Computed values

Task: estimate the PBEsol result for Si: silicon with 2 P added and 1 Si removed, structure ddecb9.
Answer: relative energy (starting structure = 0) 0.56 eV